The (001) facet of monoclinic CsGaTe₂ [C2/c] (2 Te termination above Cs) was studied in r²SCAN+rVV10, where its vertical relaxation of surface tellurium (negative towards the centre of the slab) equals 0.06 Å.

Within r2SCAN, the (010) facet of orthorhombic AgAlO₂ [Pna2₁] (O termination above AgAl) is found to have a vertical relaxation of surface oxygen (negative towards the centre of the slab) of 0.17 Å.

Within r2SCAN, the (101) surface of Pd8Al21 [I41/a] (ending in Al over PdAl3) is found to have a vertical relaxation of surface aluminum (negative towards the centre of the slab) of -0.40 Å.

The (011) surface of Y2Ru2In [Immm] (ending in half a plane of In over YRu) was studied in r2SCAN, where its vertical relaxation of surface indium (negative towards the centre of the slab) equals -0.05 Å.

Within r2SCAN, the (001) facet of C49 TiSi₂ [Cmcm] (TiSi₂ termination above TiSi₂) is found to have a vertical relaxation of surface titanium (negative towards the centre of the slab) of -0.10 Å.

The (100) facet of tetragonal HfO₂ [P4₂/nmc] (a half layer of HfO₂ termination above HfO₂) was studied in r2SCAN, where its vertical relaxation of surface hafnium (negative towards the centre of the slab) equals -0.31 Å.

The (001) facet of monoclinic ordered CuInTe₁.₅S₀.₅ [C2] (a half layer of Te termination above Cu) was studied in r²SCAN+rVV10, where its vertical relaxation of surface tellurium (negative towards the centre of the slab) equals 0.24 Å.

Within r²SCAN+U, the (111̄) facet of monoclinic AgNi(CO₃)₂ [C2/c] (O termination above O and Ag) is found to have a vertical relaxation of surface oxygen (negative towards the centre of the slab) of 0.41 Å.